Task: estimate the r2SCAN+U result for triclinic Na2BaWF8 in #2.
Answer: nearest-neighbour bond length d(W–F) 1.94 Å, nearest-neighbour bond length d(Na–F) 2.26 Å and nearest-neighbour bond length d(Ba–F) 2.57 Å

Q: What does r2SCAN meta-GGA give for cubic Ca3AuO in #221?
A: The nearest-neighbour bond length d(Ca–O) is 2.37 Å and the nearest-neighbour bond length d(Ca–Au) is 3.35 Å.

Q: What does r2SCAN meta-GGA give for orthorhombic PmScS3 in #62?
A: The nearest-neighbour bond length d(Sc–S) is 2.55 Å and the nearest-neighbour bond length d(Pm–S) is 2.80 Å.

Task: estimate the r2SCAN meta-GGA result for monoclinic Zr3FeGa3 in #12.
Answer: nearest-neighbour bond length d(Fe–Ga) 2.39 Å, Ga–Ga nearest-neighbor distance 2.49 Å and nearest-neighbour bond length d(Zr–Ga) 2.77 Å

Task: estimate the r2SCAN meta-GGA result for cubic RuIrGa2 in #225.
Answer: nearest-neighbour bond length d(Ir–Ga) 2.60 Å and nearest-neighbour bond length d(Ru–Ga) 2.60 Å

Q: What does r2SCAN+rVV10 give for K2ScCrSe4 in P2/m?
A: The nearest-neighbour bond length d(Cr–Se) is 2.61 Å, the nearest-neighbour bond length d(Sc–Se) is 2.70 Å and the nearest-neighbour bond length d(K–Se) is 3.17 Å.

Q: What does r2SCAN meta-GGA give for cubic MgCuAu2 in #225?
A: The nearest-neighbour bond length d(Cu–Au) is 2.74 Å and the nearest-neighbour bond length d(Mg–Au) is 2.74 Å.

Task: estimate the r2SCAN meta-GGA result for tetragonal Pt6GaSn in #123.
Answer: nearest-neighbour bond length d(Pt–Ga) 2.76 Å, Pt–Pt nearest-neighbor distance 2.76 Å and nearest-neighbour bond length d(Pt–Sn) 2.81 Å